Calculated properties

According to transition-state theory on PBEsol with r2SCAN+rVV10's prefactor, an isolated Ir adatom on Au(111) under 1.5% biaxial compressive strain (remark: not checked against measurements; functionals disagree on its spin; the prefactor is assumed, and may be tenfold off) has a rate per path of the adatom exchange mechanism with a surface-layer atom at 25 °C of 0.046 s⁻¹, a rate per path of the adatom exchange mechanism with a surface-layer atom at 100 °C of 25 s⁻¹, a rate per path of the adatom exchange mechanism with a surface-layer atom at 250 °C of 34000 s⁻¹ and a rate per path of the adatom exchange mechanism with a surface-layer atom at 400 °C of 1.9e+06 s⁻¹.
At the transition-state theory on PBEsol with r2SCAN+rVV10's prefactor level, an isolated Cu adatom on Al(111) with 25% W in the top layer (remark: not checked against measurements; may be too low, as the atom has already sunk at this saddle; the adatom is metastable, as it's lower once it enters or rearranges the surface; the added element's arrangement is assumed; the prefactor is assumed, and may be tenfold off; only a scale, as the barrier is under 3 kT) shows a rate per path of the adatom exchange mechanism with a surface-layer atom at 25 °C of 1.5e+11 s⁻¹, a rate per path of the adatom exchange mechanism with a surface-layer atom at 100 °C of 2.5e+11 s⁻¹, a rate per path of the adatom exchange mechanism with a surface-layer atom at 250 °C of 4.5e+11 s⁻¹ and a rate per path of the adatom exchange mechanism with a surface-layer atom at 400 °C of 6.2e+11 s⁻¹.
At the transition-state theory on r2SCAN+rVV10 level, Ge/Cu(110) (single adatom) (remark: this method missed its lab check on barriers; the prefactor is assumed, and may be tenfold off) shows a rate per path of the adatom exchange mechanism with a surface-layer atom at 25 °C of 400000 s⁻¹, a rate per path of the adatom exchange mechanism with a surface-layer atom at 100 °C of 9.3e+06 s⁻¹, a rate per path of the adatom exchange mechanism with a surface-layer atom at 250 °C of 3.3e+08 s⁻¹ and a rate per path of the adatom exchange mechanism with a surface-layer atom at 400 °C of 2.4e+09 s⁻¹.
According to transition-state theory on RPBE with r2SCAN+rVV10's prefactor, a single W adatom on one pseudomorphic layer of Mo grown on Ta(110) (remark: not checked against measurements; the added element's arrangement is assumed; the prefactor is assumed, and may be tenfold off) has a rate per path of the adatom exchange mechanism with a surface-layer atom at 25 °C of 1e-06 s⁻¹, a rate per path of the adatom exchange mechanism with a surface-layer atom at 100 °C of 0.0040 s⁻¹, a rate per path of the adatom exchange mechanism with a surface-layer atom at 250 °C of 51 s⁻¹ and a rate per path of the adatom exchange mechanism with a surface-layer atom at 400 °C of 9600 s⁻¹.